formula	symmetry	system	functional	single-axis r.m.s. vibration amplitude of barium at 298 K calculated with the PBEsol functional [angstrom]
BaHg2Pb2	I4/mmm	element: Ba	PBEsol, harmonic	0.147